Computed values

Calculations on tetragonal LiPdH (lithium palladium hydride) in P4/mmm with optB88-vdW yield a density of states within about 0.2 eV of the Fermi energy of 0.142 states/eV per atom, an intraband plasma frequency ω_p (isotropic average) of 5.741 eV, an ω_p (basal plane) of 5.950 eV, an unscreened plasma frequency along c of 5.298 eV, a directionally averaged resistivity–mean free path product of 14.84 10⁻¹⁶ Ω m² and a (ρλ)_ab of 14.91 10⁻¹⁶ Ω m².

Calculations on LaAu2Si2 in I4/mmm with PBEsol+SOC yield a density of states within about 0.2 eV of the Fermi energy of 0.388 states/eV per atom.